DFT results

| Crystal | Symmetry | Functional | Result |
|---|---|---|---|
| WCl6 | P-3m1 | r2SCAN+rVV10 | avg. Bader vol. (W) 10.7 Å^3; avg. Bader vol. (Cl) 27.6 Å^3 |
| BiAlS | C2/m | r2SCAN+rVV10 | avg. Bader vol. (Bi) 42.2 Å^3; avg. Bader vol. (Al) 8.0 Å^3; avg. Bader vol. (S) 34.2 Å^3 |
| FeCu4Zn5 | P4/mmm | r2SCAN | avg. Bader vol. (Fe) 12.7 Å^3; avg. Bader vol. (Cu) 12.5 Å^3; avg. Bader vol. (Zn) 12.4 Å^3 |
| Mg8Au2Sn | Cm | r2SCAN | avg. Bader vol. (Mg) 8.1 Å^3; avg. Bader vol. (Au) 54.2 Å^3; avg. Bader vol. (Sn) 53.8 Å^3 |
| SrCa5Po6 | C2/m | r2SCAN+rVV10 | avg. Bader vol. (Sr) 20.5 Å^3; avg. Bader vol. (Ca) 15.5 Å^3; avg. Bader vol. (Po) 54.1 Å^3 |
| Ba3Si4 | Immm | r2SCAN | avg. Bader vol. (Ba) 29.7 Å^3; avg. Bader vol. (Si) 27.7 Å^3 |
| LaCuZnSi2 | I-4m2 | r2SCAN | avg. Bader vol. (La) 21.0 Å^3; avg. Bader vol. (Cu) 14.8 Å^3; avg. Bader vol. (Zn) 14.4 Å^3; avg. Bader vol. (Si) 19.1 Å^3 |
| Fe6NiGaN2 | Fm-3m | r2SCAN | avg. Bader vol. (Fe) 10.6 Å^3; avg. Bader vol. (Ni) 13.5 Å^3; avg. Bader vol. (Ga) 14.6 Å^3; avg. Bader vol. (N) 8.2 Å^3 |